DFT results

formula  symmetry  system  functional  result
La$_{2}$InSi$_{2}$  P4/mbm, No. 127  Ge incorporated on the Si sublattice, 1/12 substitution  r²SCAN  electronic DOS in a window of about ±0.4 eV centered on the Fermi energy 0.438 states/eV per atom
W$_{3}$MoC$_{2}$  P2/m, No. 10  neutral W vacancy defect (site 1 of 3), 36-atom simulation cell  r²SCAN  electronic DOS in a window of about ±0.4 eV centered on the Fermi energy 0.474 states/eV per atom
hexagonal WC  P-6m2  Mn substituting for W, 1 in 18  AM05  electronic DOS in a window of about ±0.4 eV centered on the Fermi energy 0.163 states/eV per atom
RuCo$_{7}$Ni$_{4}$  P3m1, No. 156  -  LDA  electronic DOS in a window of about ±0.4 eV centered on the Fermi energy 1.169 states/eV per atom; near-E$_{F}$ spin polarization -40.87 %; max. atomic spin moment m$_{s}$ 1.667 Bohr magnetons